Relaxed structures from a DFT study of In on Si's site at the C core of the Frank partial of vacancy type in SiC (P63mc)

They can include metastable forms and reference structures, such as a clean host or a free molecule. Learned potentials proposed many of the starting structures, and made any amorphous part.

The defect in the dipole's cell (C360InSi359, net moment 1 μB), relaxed in r2SCAN:
720
Lattice="15.9459 -19.0004 0.0069 16.0182 19.0004 0.1043 0 0 12.3107" pbc="T T T"
C 15.935 -9.072 0.031
Si 19.471 -8.428 0.049
C 14.199 -6.489 0.05
C 21.25 -8.987 0.051
C 19.481 -6.541 0.072
Si 15.984 -5.929 0.068
Si 21.236 -5.862 0.075
C 16.035 -4.059 0.104
C 21.254 -3.997 0.095
C 10.723 -3.721 0.064
Si 17.798 -3.436 0.11
Si 12.559 -3.344 0.101
C 17.878 -1.564 0.15
C 8.99 2.868 0.119
Si 21.248 3.991 0.147
C 10.689 5.608 0.114
Si 7.112 5.767 0.062
C 16.01 5.93 0.122
C 21.275 5.851 0.107
Si 12.458 6.376 0.117
Si 17.77 6.571 0.115
C 7.124 7.669 0.062
C 12.468 8.254 0.096
C 17.767 8.463 0.091
Si 10.66 8.686 0.085
Si 15.99 9.077 0.09
C 10.663 10.566 0.064
C 12.706 -1.518 0.183
Si 11 -0.88 0.228
Si 16.139 -0.935 0.16
Si 21.36 -0.913 0.151
C 16.129 0.93 0.191
Si 14.394 1.549 0.204
Si 19.541 1.552 0.221
C 14.295 3.409 0.16
C 19.492 3.422 0.156
Si 10.737 3.75 0.15
Si 16.034 4.057 0.151
C 11.052 0.91 0.28
C 21.276 0.917 0.303
Si 9.242 1.03 0.368
In 6.31 0.331 1.12
C 25.255 0.462 1.346
C 8.013 -3.343 1.401
C 2.599 -2.932 1.45
Si 4.417 -2.319 1.43
C 4.272 -0.433 1.389
Si 0.767 0.323 1.432
C 16.774 -16.751 1.474
C 18.612 -14.191 1.523
C 13.23 -14.037 1.502
Si 15.029 -13.487 1.515
Si 20.396 -13.492 1.55
C 15.04 -11.569 1.544
C 9.729 -11.1 1.519
Si 13.285 -10.823 1.537
C 7.945 -8.392 1.502
Si 11.516 -8.152 1.539
C 6.167 -5.68 1.478
Si 7.976 -5.24 1.461
Si 24.228 -1.103 1.54
C 30.876 -0.308 1.54
Si 27.18 0.531 1.48
C 6.339 2.545 1.501
Si 2.658 2.883 1.476
C 20.396 -11.568 1.575
Si 18.603 -10.987 1.563
C 18.596 -9.089 1.582
C 13.267 -8.932 1.555
C 23.924 -8.741 1.601
Si 16.828 -8.453 1.578
Si 22.117 -8.3 1.596
C 16.845 -6.565 1.604
C 22.117 -6.433 1.611
C 11.525 -6.271 1.558
Si 18.61 -5.934 1.614
Si 13.343 -5.836 1.592
Si 23.865 -5.709 1.601
C 18.648 -4.061 1.642
C 13.404 -3.986 1.638
C 23.843 -3.889 1.598
Si 15.188 -3.419 1.649
Si 20.398 -3.402 1.642
Si 9.829 -3.039 1.606
Si 25.497 -2.976 1.593
C 29.103 -2.935 1.568
C 27.362 2.521 1.564
Si 29.183 3.026 1.577
Si 8.035 3.366 1.629
Si 23.876 3.8 1.577
C 8.041 5.258 1.616
C 23.931 5.646 1.589
Si 25.752 6.002 1.602
Si 9.779 6.113 1.644
Si 20.414 6.508 1.643
C 9.798 7.991 1.627
Si 7.981 8.383 1.605
C 15.122 8.422 1.634
C 20.416 8.39 1.622
Si 23.993 8.72 1.609
Si 13.329 8.941 1.631
Si 18.654 9.077 1.626
C 13.318 10.84 1.608
C 18.64 10.975 1.607
Si 11.51 11.299 1.602
Si 22.202 11.412 1.603
Si 16.853 11.628 1.605
C 11.494 13.214 1.59
C 16.831 13.544 1.585
Si 13.214 14.086 1.582
Si 18.625 14.161 1.579
Si 14.963 16.752 1.557
C 15.284 -1.554 1.697
C 20.493 -1.542 1.684
Si 13.558 -0.919 1.721
Si 18.735 -0.936 1.693
Si 16.961 1.562 1.729
C 11.681 3.32 1.7
C 16.896 3.439 1.694
C 22.091 3.36 1.69
Si 13.412 3.99 1.693
Si 18.642 4.056 1.69
C 13.372 5.841 1.661
C 18.64 5.931 1.658
Si 15.126 6.536 1.657
C 9.968 -1.205 1.79
C 13.57 0.924 1.751
C 18.698 0.928 1.75
Si 11.832 1.507 1.798
Si 22.167 1.516 1.881
C 8.777 -0.17 2.078
C 7.443 -0.675 2.71
Si 24.475 1.276 2.832
Si 7.204 -2.566 2.917
Si 3.506 0.295 2.933
C 14.034 -16.692 3.007
Si 15.867 -16.097 3.018
C 15.909 -14.17 3.05
Si 12.38 -13.298 3.045
Si 8.848 -7.857 3.041
C 8.838 -5.962 3.021
Si 5.312 -4.953 3.01
C 5.348 -3.009 2.971
C 1.67 -0.327 2.979
C 28.051 -0.27 3.042
C 3.577 2.243 3.006
Si 5.387 2.977 3.037
Si 17.708 -13.55 3.065
C 17.715 -11.63 3.095
C 12.382 -11.385 3.071
Si 15.94 -10.967 3.088
Si 21.259 -10.873 3.124
Si 10.636 -10.572 3.061
C 15.935 -9.072 3.109
C 21.251 -8.987 3.131
C 10.602 -8.682 3.072
Si 14.179 -8.367 3.102
Si 19.471 -8.428 3.127
Si 24.798 -8.038 3.141
C 14.199 -6.489 3.128
C 19.481 -6.542 3.15
C 24.799 -6.168 3.139
Si 15.984 -5.929 3.146
Si 10.665 -5.582 3.097
Si 26.52 -5.268 3.136
C 10.717 -3.719 3.147
Si 22.992 -3.315 3.137
C 26.49 -3.339 3.129
Si 28.153 -2.335 3.102
C 23.156 -1.419 3.111
Si 29.949 0.355 3.077
C 24.696 3.094 3.095
Si 26.541 3.325 3.113
C 5.364 4.922 3.098
C 26.599 5.247 3.137
Si 7.112 5.766 3.145
Si 23.073 6.329 3.139
C 7.123 7.669 3.144
C 23.075 8.202 3.146
C 10.663 10.566 3.144
C 21.303 10.843 3.144
C 15.972 10.978 3.149
Si 14.173 11.551 3.143
Si 19.537 11.584 3.143
C 14.142 13.491 3.124
C 19.526 13.502 3.121
Si 15.923 14.184 3.12
C 15.89 16.112 3.1
Si 17.711 16.745 3.09
Si 21.236 -5.862 3.153
C 16.035 -4.059 3.182
C 21.254 -3.997 3.173
Si 17.798 -3.436 3.188
Si 12.555 -3.343 3.18
C 17.877 -1.563 3.227
Si 16.138 -0.935 3.237
Si 21.36 -0.912 3.228
C 8.99 2.871 3.187
C 14.295 3.409 3.237
C 19.492 3.422 3.233
Si 10.735 3.75 3.226
Si 21.248 3.991 3.224
Si 16.033 4.057 3.229
C 10.689 5.608 3.191
C 16.01 5.93 3.2
C 21.274 5.851 3.184
Si 12.458 6.376 3.195
Si 17.77 6.571 3.193
C 12.468 8.254 3.174
C 17.767 8.463 3.169
Si 10.66 8.686 3.164
Si 21.32 8.954 3.157
Si 15.99 9.077 3.169
C 12.697 -1.515 3.261
Si 10.987 -0.878 3.31
C 16.128 0.93 3.268
Si 14.392 1.55 3.28
Si 19.541 1.552 3.299
C 11.042 0.912 3.358
C 21.276 0.917 3.381
Si 9.226 1.033 3.477
Si 6.335 0.238 4.292
C 4.482 -0.356 4.427
C 25.255 0.462 4.424
Si 7.976 -5.246 4.547
C 8.008 -3.354 4.497
C 2.624 -2.902 4.524
Si 4.457 -2.308 4.497
Si 0.763 0.323 4.515
C 6.342 2.301 4.549
Si 2.656 2.882 4.55
C 16.773 -16.751 4.553
C 18.611 -14.192 4.602
C 13.23 -14.037 4.58
Si 15.028 -13.487 4.593
Si 20.394 -13.491 4.635
C 15.04 -11.569 4.621
C 9.729 -11.101 4.596
Si 18.602 -10.987 4.642
Si 13.285 -10.823 4.615
C 13.266 -8.932 4.633
C 7.945 -8.391 4.58
Si 11.515 -8.152 4.617
C 11.524 -6.271 4.636
C 6.165 -5.682 4.557
C 29.104 -2.935 4.647
Si 24.228 -1.103 4.618
C 30.874 -0.307 4.624
Si 27.18 0.531 4.559
C 27.361 2.521 4.642
Si 14.963 16.754 4.636
C 20.394 -11.568 4.659
C 18.596 -9.089 4.66
C 23.924 -8.743 4.68
Si 16.828 -8.453 4.655
Si 22.118 -8.3 4.674
C 16.845 -6.565 4.681
C 22.118 -6.433 4.689
Si 18.611 -5.934 4.692
Si 13.343 -5.835 4.669
Si 23.865 -5.709 4.679
C 18.649 -4.062 4.72
C 13.404 -3.986 4.715
C 23.843 -3.889 4.676
Si 15.187 -3.419 4.726
Si 20.398 -3.402 4.72
Si 9.821 -3.023 4.688
Si 25.496 -2.976 4.671
Si 29.183 3.026 4.655
Si 8.036 3.313 4.704
Si 23.876 3.8 4.655
C 8.027 5.223 4.693
C 23.931 5.646 4.666
C 13.372 5.841 4.739
C 18.64 5.932 4.736
Si 25.752 6.002 4.68
Si 9.776 6.1 4.722
Si 15.125 6.536 4.735
Si 20.414 6.508 4.721
C 9.796 7.983 4.705
Si 7.98 8.38 4.684
C 15.122 8.422 4.713
C 20.416 8.39 4.7
Si 23.993 8.72 4.687
Si 13.329 8.941 4.709
Si 18.654 9.077 4.704
C 13.318 10.841 4.687
C 18.64 10.975 4.686
Si 11.51 11.299 4.68
Si 22.201 11.411 4.681
Si 16.857 11.633 4.682
C 11.494 13.214 4.668
C 16.839 13.555 4.662
Si 13.214 14.087 4.66
Si 18.637 14.173 4.655
C 15.282 -1.554 4.773
C 20.493 -1.542 4.761
Si 13.556 -0.918 4.798
Si 18.735 -0.936 4.77
C 13.569 0.925 4.827
C 18.698 0.929 4.827
Si 16.961 1.563 4.806
C 11.68 3.32 4.777
C 16.896 3.439 4.771
C 22.091 3.36 4.767
Si 13.411 3.99 4.77
Si 18.642 4.056 4.767
C 9.951 -1.185 4.876
Si 11.831 1.506 4.875
Si 22.166 1.516 4.958
C 8.775 -0.07 5.13
C 7.299 -0.559 5.656
Si 24.475 1.276 5.91
C 5.348 -3.002 6.048
Si 7.186 -2.52 5.974
C 1.71 -0.323 6.037
Si 3.557 0.31 6.001
C 14.034 -16.691 6.086
Si 15.867 -16.096 6.096
C 15.908 -14.17 6.128
Si 17.707 -13.552 6.143
Si 12.379 -13.298 6.123
C 12.382 -11.385 6.149
Si 10.636 -10.572 6.139
C 10.601 -8.682 6.149
Si 8.849 -7.858 6.12
C 8.839 -5.962 6.101
Si 5.315 -4.95 6.087
C 28.051 -0.27 6.121
C 3.581 2.242 6.081
Si 5.396 2.918 6.104
C 17.713 -11.632 6.173
Si 15.94 -10.968 6.166
Si 21.261 -10.875 6.202
C 15.935 -9.072 6.187
C 21.252 -8.989 6.209
Si 14.179 -8.367 6.179
Si 19.473 -8.43 6.205
Si 24.798 -8.038 6.219
C 14.2 -6.49 6.205
C 19.482 -6.543 6.227
C 24.8 -6.168 6.217
Si 15.985 -5.929 6.223
Si 21.236 -5.862 6.23
Si 10.666 -5.578 6.173
Si 26.52 -5.268 6.213
C 10.716 -3.713 6.222
Si 22.991 -3.315 6.214
C 26.491 -3.339 6.207
Si 28.154 -2.334 6.18
C 23.155 -1.419 6.189
Si 29.949 0.356 6.156
C 24.695 3.093 6.172
Si 26.541 3.325 6.19
C 5.377 4.881 6.157
C 26.599 5.247 6.214
Si 7.114 5.751 6.221
Si 23.073 6.328 6.217
C 7.124 7.658 6.22
C 23.075 8.202 6.224
C 17.768 8.463 6.247
Si 10.659 8.682 6.241
Si 21.32 8.955 6.235
Si 15.991 9.079 6.247
C 10.662 10.563 6.221
C 21.303 10.845 6.223
C 15.974 10.981 6.226
Si 14.174 11.553 6.221
Si 19.538 11.587 6.22
C 14.146 13.494 6.202
C 19.529 13.507 6.199
Si 15.928 14.188 6.197
C 15.9 16.118 6.176
Si 17.725 16.752 6.166
C 16.036 -4.059 6.258
C 21.254 -3.997 6.25
Si 17.798 -3.436 6.265
Si 12.555 -3.34 6.257
C 17.878 -1.563 6.304
C 12.697 -1.514 6.338
Si 16.139 -0.935 6.313
Si 21.36 -0.912 6.306
C 16.129 0.93 6.344
C 8.99 2.866 6.271
C 14.295 3.409 6.314
C 19.492 3.422 6.311
Si 10.735 3.747 6.304
Si 21.248 3.991 6.302
Si 16.033 4.057 6.306
C 10.688 5.605 6.269
C 16.01 5.93 6.278
C 21.274 5.851 6.262
Si 12.458 6.375 6.273
Si 17.77 6.572 6.271
C 12.467 8.253 6.252
Si 10.988 -0.873 6.385
C 11.053 0.916 6.441
Si 14.394 1.55 6.356
Si 19.54 1.552 6.376
C 21.276 0.917 6.458
Si 9.236 1.029 6.551
Si 6.339 0.243 7.364
C 4.487 -0.353 7.507
C 25.254 0.462 7.502
C 16.778 -16.751 7.629
C 6.168 -5.676 7.634
Si 7.975 -5.231 7.618
C 8.005 -3.322 7.559
C 2.628 -2.9 7.603
Si 4.459 -2.305 7.578
Si 0.785 0.326 7.586
Si 27.179 0.531 7.636
C 6.345 2.294 7.633
Si 2.66 2.881 7.63
C 18.613 -14.196 7.678
C 13.229 -14.037 7.657
Si 15.027 -13.487 7.67
Si 20.402 -13.511 7.704
C 15.039 -11.568 7.699
C 20.398 -11.581 7.729
C 9.729 -11.101 7.674
Si 18.604 -10.992 7.718
Si 13.284 -10.823 7.692
C 18.598 -9.092 7.737
C 13.267 -8.932 7.71
Si 16.83 -8.455 7.733
C 7.944 -8.393 7.657
Si 11.516 -8.151 7.694
C 11.526 -6.27 7.71
Si 13.344 -5.835 7.745
Si 25.496 -2.976 7.748
C 29.107 -2.933 7.723
Si 24.227 -1.103 7.696
C 30.887 -0.305 7.696
C 27.361 2.521 7.719
Si 29.183 3.027 7.733
Si 23.875 3.8 7.733
C 23.931 5.646 7.744
C 11.495 13.214 7.745
C 16.841 13.557 7.74
Si 13.216 14.088 7.737
Si 18.639 14.175 7.734
Si 14.969 16.756 7.712
C 23.924 -8.745 7.756
Si 22.118 -8.3 7.751
C 16.846 -6.566 7.759
C 22.118 -6.433 7.766
Si 18.611 -5.934 7.769
Si 23.866 -5.709 7.756
C 18.649 -4.062 7.797
C 13.406 -3.986 7.79
C 23.843 -3.889 7.754
Si 15.189 -3.419 7.802
Si 20.398 -3.402 7.797
Si 9.823 -3.017 7.763
C 15.287 -1.554 7.849
C 20.493 -1.542 7.839
Si 18.735 -0.936 7.848
Si 8.036 3.31 7.784
C 16.896 3.439 7.849
C 22.09 3.36 7.845
Si 13.413 3.991 7.848
Si 18.642 4.056 7.845
C 8.027 5.219 7.773
C 13.372 5.841 7.816
C 18.64 5.932 7.813
Si 25.752 6.002 7.757
Si 9.775 6.098 7.8
Si 15.126 6.537 7.813
Si 20.414 6.509 7.799
C 9.795 7.981 7.783
Si 7.98 8.377 7.76
C 15.123 8.423 7.79
C 20.416 8.39 7.778
Si 23.992 8.72 7.764
Si 13.329 8.942 7.786
Si 18.655 9.078 7.781
C 13.319 10.841 7.763
C 18.641 10.977 7.763
Si 11.51 11.299 7.757
Si 22.203 11.413 7.759
Si 16.858 11.634 7.76
Si 13.562 -0.917 7.872
C 13.578 0.925 7.905
C 18.697 0.928 7.905
Si 16.961 1.562 7.884
C 11.682 3.321 7.855
C 9.957 -1.183 7.955
Si 11.841 1.507 7.952
Si 22.166 1.516 8.036
C 8.776 -0.077 8.193
C 7.297 -0.557 8.716
Si 24.474 1.276 8.988
C 5.351 -3 9.128
Si 7.189 -2.514 9.056
C 1.714 -0.322 9.116
Si 3.563 0.309 9.087
C 14.035 -16.691 9.162
Si 15.869 -16.095 9.172
C 15.908 -14.17 9.204
Si 17.707 -13.552 9.219
Si 12.379 -13.298 9.201
C 17.713 -11.632 9.249
C 12.382 -11.385 9.227
Si 15.94 -10.968 9.243
Si 10.636 -10.572 9.216
C 10.602 -8.682 9.226
Si 8.849 -7.857 9.194
C 8.841 -5.962 9.17
Si 10.668 -5.58 9.247
Si 5.317 -4.947 9.166
C 28.052 -0.269 9.196
Si 29.951 0.356 9.229
C 3.584 2.241 9.162
Si 5.399 2.917 9.188
C 5.377 4.882 9.235
Si 17.727 16.752 9.245
Si 21.261 -10.875 9.274
C 15.935 -9.072 9.264
C 21.252 -8.989 9.284
Si 14.179 -8.367 9.256
Si 19.472 -8.43 9.282
Si 24.798 -8.038 9.296
C 14.2 -6.489 9.282
C 19.481 -6.542 9.305
C 24.8 -6.168 9.294
Si 15.984 -5.929 9.301
Si 21.236 -5.862 9.308
Si 26.52 -5.268 9.29
C 16.035 -4.059 9.336
C 21.254 -3.997 9.328
C 10.722 -3.717 9.294
Si 17.798 -3.436 9.342
Si 12.56 -3.342 9.332
Si 22.991 -3.315 9.292
C 26.491 -3.338 9.284
Si 28.154 -2.334 9.256
C 23.155 -1.419 9.267
C 24.696 3.094 9.25
Si 26.541 3.325 9.268
C 26.599 5.247 9.292
C 10.689 5.605 9.347
Si 7.113 5.751 9.298
C 21.274 5.851 9.34
Si 23.073 6.329 9.295
Si 17.77 6.572 9.348
C 7.124 7.659 9.297
C 23.075 8.202 9.302
C 12.467 8.253 9.329
C 17.768 8.464 9.324
Si 10.659 8.682 9.319
Si 21.32 8.956 9.312
Si 15.991 9.079 9.324
C 10.662 10.563 9.298
C 21.304 10.846 9.3
C 15.974 10.982 9.303
Si 14.174 11.553 9.298
Si 19.539 11.588 9.298
C 14.146 13.494 9.279
C 19.53 13.509 9.278
Si 15.928 14.189 9.276
C 15.901 16.118 9.254
C 17.878 -1.564 9.382
C 12.71 -1.516 9.411
Si 16.139 -0.935 9.391
Si 21.36 -0.912 9.384
C 16.13 0.93 9.423
Si 14.396 1.55 9.435
C 8.993 2.865 9.351
C 14.296 3.409 9.392
C 19.492 3.422 9.389
Si 10.737 3.748 9.383
Si 21.248 3.991 9.38
Si 16.034 4.057 9.384
C 16.011 5.93 9.355
Si 12.458 6.375 9.35
Si 11.006 -0.876 9.457
C 11.062 0.914 9.514
C 21.275 0.917 9.536
Si 19.54 1.552 9.454
Si 9.251 1.031 9.612
Si 6.357 0.217 10.431
C 8.02 -3.352 10.627
C 4.491 -0.358 10.598
C 25.255 0.462 10.579
C 16.776 -16.75 10.705
C 13.23 -14.037 10.735
Si 15.028 -13.487 10.748
C 7.945 -8.391 10.734
C 6.169 -5.677 10.712
Si 7.98 -5.243 10.69
C 2.626 -2.9 10.683
Si 4.46 -2.306 10.661
Si 0.767 0.325 10.657
Si 27.181 0.531 10.713
C 6.347 2.307 10.723
Si 2.661 2.881 10.71
C 18.612 -14.193 10.754
Si 20.394 -13.49 10.773
C 15.04 -11.569 10.776
C 20.394 -11.567 10.8
C 9.729 -11.1 10.752
Si 18.602 -10.986 10.793
Si 13.285 -10.823 10.77
C 18.595 -9.088 10.814
C 13.267 -8.932 10.788
C 23.924 -8.742 10.833
Si 16.828 -8.453 10.81
Si 22.118 -8.3 10.828
Si 11.516 -8.152 10.771
C 16.845 -6.565 10.837
C 22.118 -6.433 10.843
C 11.525 -6.271 10.788
Si 18.611 -5.934 10.847
Si 13.344 -5.836 10.823
Si 23.865 -5.709 10.834
C 23.843 -3.889 10.831
Si 9.834 -3.033 10.836
Si 25.496 -2.976 10.826
C 29.104 -2.934 10.8
Si 24.228 -1.103 10.773
C 30.876 -0.306 10.768
C 27.362 2.521 10.796
Si 29.183 3.027 10.81
Si 23.876 3.8 10.81
C 23.931 5.646 10.822
Si 25.752 6.003 10.835
Si 7.98 8.381 10.837
Si 23.993 8.721 10.842
C 13.318 10.841 10.84
C 18.641 10.976 10.84
Si 11.51 11.299 10.834
Si 22.202 11.414 10.837
Si 16.857 11.633 10.838
C 11.494 13.214 10.822
C 16.84 13.555 10.818
Si 13.215 14.087 10.814
Si 18.639 14.175 10.813
Si 14.965 16.754 10.789
C 18.648 -4.061 10.875
C 13.406 -3.986 10.868
Si 15.189 -3.419 10.881
Si 20.398 -3.402 10.875
C 15.286 -1.555 10.928
C 20.493 -1.542 10.917
Si 18.735 -0.936 10.926
Si 8.035 3.313 10.863
C 11.682 3.32 10.934
C 16.896 3.438 10.927
C 22.091 3.36 10.923
Si 13.413 3.99 10.926
Si 18.642 4.056 10.923
C 8.027 5.223 10.851
C 13.372 5.841 10.894
C 18.64 5.932 10.891
Si 9.776 6.1 10.878
Si 15.126 6.536 10.89
Si 20.414 6.509 10.876
C 9.795 7.984 10.86
C 15.122 8.422 10.867
C 20.416 8.39 10.855
Si 13.329 8.941 10.863
Si 18.655 9.078 10.859
C 9.99 -1.2 11.018
Si 13.561 -0.919 10.952
C 13.576 0.924 10.984
C 18.698 0.928 10.983
Si 11.841 1.507 11.029
Si 16.961 1.562 10.963
Si 22.166 1.515 11.114
C 8.808 -0.139 11.248
C 7.393 -0.671 11.657
Si 7.2 -2.532 12.108
Si 24.475 1.276 12.065
C 14.035 -16.691 12.239
Si 15.868 -16.097 12.25
Si 5.315 -4.945 12.245
C 5.349 -2.996 12.208
C 1.675 -0.326 12.181
Si 3.515 0.295 12.171
C 3.584 2.244 12.244
C 15.91 -14.17 12.282
Si 17.709 -13.55 12.297
Si 12.38 -13.298 12.278
C 17.715 -11.63 12.326
C 12.382 -11.385 12.304
Si 15.94 -10.967 12.321
Si 10.637 -10.572 12.294
C 10.602 -8.682 12.304
Si 14.179 -8.367 12.334
Si 8.849 -7.858 12.273
C 8.84 -5.963 12.251
Si 10.667 -5.584 12.327
Si 28.154 -2.334 12.334
C 23.156 -1.419 12.344
C 28.052 -0.27 12.274
Si 29.95 0.355 12.307
Si 5.393 2.984 12.265
C 24.696 3.093 12.328
Si 26.541 3.325 12.346
C 5.364 4.927 12.298
C 15.892 16.113 12.331
Si 17.714 16.745 12.323
Si 21.259 -10.873 12.352
Si 24.798 -8.037 12.373
C 24.799 -6.167 12.372
Si 26.52 -5.268 12.368
Si 22.992 -3.315 12.37
C 26.491 -3.339 12.362
C 26.599 5.247 12.37
Si 23.073 6.329 12.372
C 23.075 8.202 12.379
Si 21.32 8.955 12.39
C 21.303 10.844 12.377
C 15.972 10.978 12.379
Si 14.173 11.551 12.375
Si 19.538 11.586 12.375
C 14.143 13.492 12.356
C 19.529 13.506 12.356
Si 15.923 14.184 12.353
